Simulation summary

Crystal  Symmetry  System  Functional  Remark  Highest-frequency Γ mode without LO–TO splitting [cm⁻¹]
orthorhombic LuAt3  Cmcm, No. 63  in the LaAt3 lattice  PET-MAD-S 1.6+D3(BJ) (machine-learned potential)  without LO-TO splitting  102
VCrIr3Mn3  P-6m2  -2% uniaxial strain along [11-20]  SevenNet-l3i5 (machine-learned potential)  without LO-TO splitting  312
CdCl2-type magnesium dichloride  -  under +1.8% shear between [1-100] and [11-20]  rVV10  without LO-TO splitting  334
ZnAlAsS  R3m  +1% biaxial strain in the (10-10) plane  DFT-PBEsol  without LO-TO splitting  396
Cd2Sn2AsSb3  C2  -  SevenNet-l3i5 (machine-learned potential)  without LO-TO splitting  185
tetragonal SnSe2 (tin(IV) selenide)  I-42d, No. 122  -4.5% [110] uniaxial strain  DFT-r2SCAN  without LO-TO splitting  242
cubic AgCu  Pm-3m, No. 221  -  MACE-MPA-0 (machine-learned potential)  without LO-TO splitting  172
tetragonal Ba4GeP  P4/mmm, No. 123  -  PET-MAD-S 1.6 (machine-learned potential)  without LO-TO splitting  178
tetragonal LaAg2Al2  I4/mmm, No. 139  +2% [110] uniaxial strain  MACE-MPA-0 (machine-learned potential)  without LO-TO splitting  301
rhombohedral SrNiZnGa  R3m, No. 160  -  MACE-MPA-0 (machine-learned potential)  without LO-TO splitting  205
trigonal ordered Rb0.5K2.5P  P3m1, No. 156  (0001) in-plane biaxial strain of -1.5%  PET-OMat-S+D3(BJ) (machine-learned potential)  without LO-TO splitting  183
rhombohedral Mg4Zn4S5Se3  R3m, No. 160  -  DFT-r2SCAN  without LO-TO splitting  406
rhombohedral Zr2ZnAl3  R-3m, No. 166  -  DFT-HSE06  without LO-TO splitting  465
MgAs2O6  P-31m  -1.6% uniaxial strain along [11-20]  DFT-PBEsol  without LO-TO splitting  734
monoclinic Hf2HgI2Br2  C2/m, No. 12  -  DFT-r2SCAN  without LO-TO splitting  194
Pd2AuSn2  P-3m1  -  WC  without LO-TO splitting  179
triclinic AsSe2S3F  P1, No. 1  -  rVV10  without LO-TO splitting  441
rhombohedral MgTl2O2  R-3m, No. 166  -  DFT (LDA)  without LO-TO splitting  484
tetragonal TaRu5Al4  P4/mmm, No. 123  -  PET-OMat-S (machine-learned potential)  without LO-TO splitting  344
orthorhombic TiNiGe  Pnma, No. 62  -  DFT-PBEsol  without LO-TO splitting  318
hexagonal YScCSe  P-6m2, No. 187  -  DFT-PBEsol  without LO-TO splitting  542
rhombohedral LaHBrI  R3m, No. 160  -  HSE06+D3  without LO-TO splitting  956
tetragonal Be2CuAlTe4  I-42m, No. 121  pressurized to 3 GPa  DFT-r2SCAN  without LO-TO splitting  492
rhombohedral ordered GaTe0.5Se0.5  R3m, No. 160  -  rev-vdW-DF2  without LO-TO splitting  281